Simulation summary

cleavage of the Si–O bond by H3PO4 in water for the SiF3-OSi(OSiH3)3 cluster model of SiO2, 1 M etchant, 3 more waters treated explicitly, associative channel by PBE0-D3(BJ)/SMD//B3LYP-D4 (remark: this method missed its lab check) → Gibbs free energy of the first intermediate (adduct) relative to the separated reactants at 25 °C 3.2 kJ/mol
clean Ru(0001), band of the rock of CH3 bonded to In (the lower in wavenumber of 2 such; 3 modes per cell) at the reacting site after the step InMe3 → InMe2* + Me*, supercell cross-section 1.0 nm² by r²SCAN+rVV10 (remark: such values missed their lab check in r2SCAN+rVV10; the product may have lower forms) → ν̃_harm of the band's lowest-wavenumber component 616 cm-1, harmonic wave number of the uppermost mode in the band 672 cm-1
PtSSe (Se-Pt-S from the bottom) on ZrS2 bilayer sliding from AbC AbC to AbC BcA stacking, stacking sequence read from the bottom up, capital letters denote anions, lattice-matched by strain by r²SCAN+rVV10 (remark: not checked against measurements) → E_b in AbC AbC stacking 18.45 meV/Å², E_b for sliding from AbC AbC stacking 24.58 meV per unit cell, area-normalized sliding barrier from AbC AbC stacking 2.142 meV/Å², interlayer slip barrier from AbC BcA stacking 8.23 meV per unit cell, peak shear stress τ_max, sliding from the AbC AbC stacking 465 MPa
polar Pca2_1 HfO2(001) slab between the Mo faces of two MoN(0001) electrodes shorted together, single-domain film of 8 cation layers, sharp interfaces, MoN (NiAs structure) strained to the film lattice, P relative to cubic fluorite by r²SCAN+rVV10 (remark: this method missed its lab check; the electrode is strained by up to 5.7%; includes any change in the interface's bonding) → ΔΦ_B for electrons (P away from electrode − P toward electrode) -0.63 eV, effective screening length of the metal–ferroelectric interface -0.046 Å
silicon carbide (P6_3mc), indium on the silicon sublattice at the Si core of a basal 90° Shockley partial, 4H polytype, Burgers vector 1/3⟨1-100⟩, line along ⟨11-20⟩, glide plane (0001), core structure: glide set, with the single-period reconstruction, one defect per 12.3 Å of line by DFT (r2SCAN) (remark: not checked against measurements) → +1/-1 charge-state transition energy at the dislocation core, referenced to the bulk valence band edge 0.83 eV, 0/-1 charge-state transition energy in the bulk crystal, away from the dislocation, referenced to the bulk valence band edge 0.22 eV
amorphous GaZnO_x (Ga/Zn = 1/1), O atom (bonded to 2 Ga and 2 Zn at 1.85 to 2.15 Å) (the higher in coupling of 2 such), quenched structure 3, no defects by HSE06 on r²SCAN geometries (remark: such values missed their lab check; a learned potential made the glass) → C_Q(¹⁷O) 2.41 MHz
monoclinic hafnium oxide (P2_1/c), C at the O position adjacent to W at the Hf position (C(O)–W(Hf)), charge +1, spin 1/2, on the O site with 4 Hf at a mean 2.20 Å, about C1 symmetry, nucleus: W with 6 O at 1.89 to 2.25 Å and 1 C at 1.91 Å, part of the defect, 1.91 Å from the atom with the most spin by r²SCAN on HSE06 geometries (remark: transition-metal guests' couplings missed their lab check; this charge is never the stable one; the isotropic part lacks core polarization; in a test radical the isotropic part was over 25% off the all-electron value) → axial hyperfine parameter b for ¹⁸³W (with A∥ = a + 2b) 2.52 MHz
monolayer of MoS2, then modified (S replaced by 2 O: 2.9 per nm²), recoil ejection of SO2 from the surface, kick along the outward normal to the group SO2 as a whole with ligands that it shared with its neighbours, which has 1 S-O and 1 O-Mo bonds to the surface and whose S lies 0.87 Å below the highest atom, 1.40 nm² cell at 0 K by HSE06 on r²SCAN geometries (remark: not checked against measurements) → unrelaxed binding energy of SO2 (cost of removal as a neutral unit, all atoms fixed) 2.96 eV
V_O defect in the interface region of a-SiO2 on a-InGaZnO4, distance from interface 2 into the amorphous SiO2: 5.6 Å by HISS (remark: one site in one model; the same calculation in HSE06 missed its lab check) → Fermi level above the amorphous InGaZnO4 VBM at which charge states +2 and 0 have equal formation energy 2.97 eV
Pca2₁ HfO2 with 6.25% Sc on cation sites, compensated by vacancies on 1.56% of O sites, (001) film, 0% biaxial strain, one Hf30Sc2O63 SQS, lowest-barrier unconstrained switching path found, 32 f.u. by HSE06 on r²SCAN+rVV10 geometries (remark: not checked against measurements; the path passes a structure below both polar states) → switching barrier E_b 34.4 meV per formula unit
HfZrO4 (Pc), Ta on Hf's site next to a vacancy of Hf, an ordered alloy, in its lowest form at each charge by hybrid DFT (HSE06) (remark: not checked against measurements) → (-1/-3) charge transition level above the VBM 1.80 eV, pressure derivative of the (-1/-3) level position above the valence-band maximum 15 meV/GPa, ∂(E_CBM − ε(-1/-3))/∂P -4 meV/GPa
intermediate of the gas-phase ligand exchange Mo(CH2CHCH2)Cp(CO)2 + AlH(CH3)2 → MoHCp(CO)2 + Al(CH2CHCH2)(CH3)2, singlet state, old and new bonds both present by ωB97M-V//ωB97X-D3(BJ) (remark: not checked against measurements) → ΔH(298 K) relative to separated reactants -42.3 kJ/mol
bixbyite indium oxide, F at the O position adjacent to Zn at the In position (F(O)–Zn(In)), charge +1, spin 1/2, on the In site with 6 O at a mean 2.19 Å, about C1 symmetry, nucleus: O with 1 Zn at 2.05 Å and 3 In at 2.24 to 2.39 Å, 2.57 Å from the atom with the most spin by hybrid DFT (HSE06) → oxygen-17 hyperfine interaction tensor eigenvalue closest to zero 20.5 MHz, oxygen-17 hyperfine interaction tensor eigenvalue with the middle absolute value 21.1 MHz, ¹⁷O A-tensor eigenvalue of largest magnitude -178 MHz, core-polarisation term of the isotropic ¹⁷O HFCC 58.4 MHz
Ge(110) surface with each topmost Ge atom bonded to one H atom, etch step (*Ge)(*GeH)2Ge• + CF3I(g) → (*Ge)(*GeH)2GeI + CF3(g) (the dangling bond taking I from CF3I), supercell cross-section 1.36 nm² by r²SCAN+rVV10 → Δμ per cell along the outward normal (final minus initial surface, any gaseous product removed) -0.15 e Å
cubic Y2O3 (Ia-3), N on O's site next to Si on Y's site, charge -1, spin 1/2, on the Y site with 6 O at a mean 2.28 Å, about C1 symmetry, nucleus: Si with 3 O at 1.69 to 1.73 Å and 1 N at 1.74 Å, part of the defect, 3.77 Å from the atom with the most spin by DD-PBE0 on HSE06 geometries (remark: this charge is never the stable one) → spin density integrated over the atom's Voronoi cell 0.005 electrons
amorphous In-Ga-Zn oxide (In:Ga:Zn = 2:3:1), O atom (bonded to 1 In and 2 Ga; to 2 Ga without the defect; 3.19 Å from the defect) at interstitial H (charge +1; as a hydroxyl; nearest metals Ga at 2.5 Å, In at 2.6 Å, Zn at 2.7 Å, In at 2.8 Å and Ga at 2.8 Å) by DFT (r2SCAN) (remark: such values missed their lab check; a learned potential made the glass) → C_Q(¹⁷O) 5.32 MHz, EFG tensor asymmetry 0.70
a 4-atom Bi cluster on Si(111), with one CH3 on each top Si atom, unreacted with the surface by DFT-PBEsol (remark: the same calculation in r2SCAN+rVV10 missed its lab check) → heaped or upright minus flat-lying energy difference -1.87 eV
baddeleyite (zirconia), Ge at the Zr position adjacent to Ge at the Zr position (Ge(Zr)–Ge(Zr)), charge state 0 by DFT (r2SCAN) (remark: such values missed their lab check) → initial-state O 1s core-level binding energy shift relative to the pristine crystal for an atom 4.5 Å from the defect center -0.55 eV
interstitial O near the interface of SiO2 with Al0.25Ga0.75N of either polarity, 5.1 Å into the Al0.25Ga0.75N from interface 2, the N face, (000-1), of Al0.25Ga0.75N against SiO2, bonded to 2 Al + 2 Ga at charge +2, bonded to 3 Al at charge -2 by HISS (remark: one site in one model; includes a wider rearrangement of the stack; the defect moves or rebonds away from this site; the same calculation in HSE06 missed its lab check) → effective correlation energy U_eff at charge state +1 0.57 eV, effective correlation energy U_eff at charge state 0 1.58 eV
clean Ta(110), surface Ta atom (bonded to H and 10 Ta; level with the adsorbate-free surface's top heavy atom) beside reacted SiH2I2 (split into SiH (on Ta), H (on Ta) and 2 × I (on Ta)), adsorbed at an areal density of 0.81/nm² by r²SCAN+rVV10 (remark: other products may be lower) → interatomic distance between bonded Ta and H atoms 2.00 Å, shortest Ta–Ta bond length 2.76 Å, maximum Ta–Ta bond length 3.28 Å
single interstitial V atom in a-W50Si20N30, optimized from starting points in the largest free-volume pockets, avg. over sites by DFT (r2SCAN) (remark: a learned potential made the glass) → Bader effective charge of V at its stable site, positive for electron loss 1.12 e, V_Bader(V) at the energy minimum 9.2 Å3, on-site magnetic moment of vanadium in its relaxed configuration 0.1 μB, equilibrium distance between V and the closest atom 1.96 Å
bilayer of GaSe-type GaInSe2 (Se-Ga-In-Se from the bottom) on ZrSe2 in AbC BccB stacking, stacking sequence read from the bottom up, capital letters denote anions, lattice-matched by strain by rev-vdW-DF2 with spin-orbit coupling (remark: not checked against measurements) → E_VBM(Γ) − E_vac (top side) -5.943 eV, contribution of layer 1 from the bottom to the valence band maximum 1 %, contribution of layer 2 from the bottom to the valence band maximum 99 %, M-point conduction-band minimum (CBM) measured from the upper-surface vacuum level -5.524 eV, projected weight of the lowest-energy conduction band state on layer 1 from the bottom 99 %, projected weight of the lowest-energy conduction band state on layer 2 from the bottom 1 %
amorphous GaZnO_x (Ga/Zn = 1/5), Zn atom (bonded to 3 O; to 4 O without the defect; 2.50 Å from the defect) at interstitial H (charge -1; as a hydroxyl; nearest metals Zn at 2.2 Å, Zn at 2.3 Å, Zn at 2.3 Å, Zn at 2.4 Å and Zn at 2.5 Å) by DFT (r2SCAN) (remark: such values missed their lab check; a learned potential made the glass; it may ionize in a larger cell; metals trap two of the electrons, and in HSE06 such forms are almost never as stable as charge +1) → ⁶⁷Zn NMR quadrupolar coupling parameter C_Q -18.0 MHz, EFG tensor asymmetry 0.44
amorphous In-Ga-Zn-O (In:Ga:Zn = 3:2:1), H atom (of a hydroxyl; nearest O at 0.973 and 2.18 Å; its O has Ga at 1.96 Å (which has 4 O), In at 2.17 Å (6 O)) at interstitial H (charge -1; as a hydroxyl; nearest metals Ga at 2.5 Å, In at 2.6 Å, Zn at 2.6 Å, Zn at 3.0 Å and In at 3.1 Å) by LAK on r²SCAN geometries (remark: such values missed their lab check, which had only other elements; a learned potential made the glass; it may ionize in a larger cell; metals trap two of the electrons, and in HSE06 such forms are almost never as stable as charge +1; includes a lasting rearrangement of the glass) → quadrupolar coupling C_Q(²H) 0.279 MHz, EFG tensor asymmetry 0.05